With DFT-r2SCAN, we obtain for Ba3B6O11(OH)2 [Pc] an O 2p electron count per atom (filled states) of 5.0 and an occupied O 2p band centre relative to the VBM of -2.97 eV.

Calculations on SrCa4Mg [P4/mmm] with DFT-r2SCAN yield a closest Ca–Mg contact distance of 3.46 Å, a Ca–Ca nearest-neighbor distance of 3.78 Å and a Sr–Sr nearest-neighbor distance of 4.09 Å.

With DFT-r2SCAN, we obtain for BaCeMnN4 [P21/m] a closest Mn–N contact distance of 1.68 Å, a closest Ce–N contact distance of 2.38 Å and a closest Ba–N contact distance of 2.84 Å.

With DFT-r2SCAN, we obtain for CuNiCoS4 [Imma] (remark: metallic, and in good metals electrons carry most of the heat) a bulk/shear modulus ratio of 2.27, a longitudinal wave velocity of 6.24 km s⁻¹, a transverse sound velocity of 3.29 km s⁻¹, an average sound velocity of 3.68 km s⁻¹, a T_D of 442 K and a κ_ph,min of 1.2 W/m·K.

Calculations on Ru2Rh [Cm] with DFT-r2SCAN yield an unscreened Drude plasma energy of 7.06 eV, a minimum Drude plasma frequency over polarization directions of 6.52 eV, a lowest plasmon energy of 10.30 eV, a LSPR quality factor −ε′/ε″ (λ = 633 nm) of 0.17, a solar absorptance of an opaque sample of 25 % and a visible transmittance T_vis at a film thickness of 10 nm of 6 %.

With DFT-r2SCAN, we obtain for MgRh3Ge7 [R-3c] a Re ε_r at 633 nm wavelength of 6.5 and an imaginary part of the dielectric function at 633 nm of 25.

With r²SCAN+U, we obtain for CoFeSbO6 [P-31c] an effective mass of electrons in the (001) plane of 0.99 m_0 and an electron effective mass along c of 2.5 m_0.

With r²SCAN+rVV10, we obtain for GdSI [Pmmn] a compression modulus of 21 GPa.

With r²SCAN+U, we obtain for Sr4Fe3InO12 [Im-3m] a N_4d(E_F) of Sr in states/(eV·Sr atom) of 0.002, a N_3d(E_F) of Fe in states/(eV·Fe atom) of 0.091, a N_5s(E_F) of In in states/(eV·In atom) of 0.013, a N_5p(E_F) of In in states/(eV·In atom) of 0.005 and a N_2p(E_F) of O in states/(eV·O atom) of 0.11.

Calculations on CoSb2S2O4F12 [P-1] with r²SCAN+U+rVV10 shifted to the HSE06 gap yield a refractive index (589 nm, 44° from c) of 1.51, a refractive index at 589 nm in a direction 43° from the b axis of 1.54 and a n (λ = 589 nm, E at 47° to a) of 1.66.

Calculations on C13H16N2O3Pd [P-1] with DFT-HSE06 yield a computed bandgap energy of 4.13 eV.

Calculations on Ba2AgN [R3m] with r²SCAN+rVV10 yield a closest Ba–N contact distance of 2.74 Å and a closest Ba–Ag contact distance of 3.46 Å.